DFT results

Cu (fcc) sigma-3 (111)[1-10] symmetric tilt grain boundary containing Ni, one solute atom per 0.66 nm²
functional: DFT-PBEsol
remark: the same calculation in r2SCAN missed its lab check
E_seg,min (from a bulk Cu substitutional site, negative if bound): 0.01 eV